Simulation summary

Q: What does r²SCAN shifted to the HSE06 gap give for Ra2PbO4 (I4/mmm)?
A: The refractive index at 589 nm (across c) is 2.20 and the refractive index at 589 nm (along c) is 2.31.

Q: What does r²SCAN+rVV10 shifted to the HSE06 gap give for AgCu5Cl12 (P-1)?
A: The refractive index at 589 nm (at 18° from a) is 2.08, the refractive index at 589 nm (at 37° from b) is 2.19 and the refractive index at 589 nm (at 42° from c) is 2.79.